SiSn (space group P-3m1), (10-10) surface, 7.3 Å film, hydrogen-capped by r2SCAN meta-GGA -> valence band maximum below the vacuum level 4.73 eV
Hf2PtS3Se3 (space group Cm, No. 8), two-dimensional (2D) nanosheet, 2L by MS1 (remark: doubtful) -> valence band maximum below the vacuum level 5.83 eV